Computed values

When MgC$_3$F$_{24}$P$_2$ (P1) is calculated with r²SCAN+rVV10, the calculated direct band gap is 8.47 eV.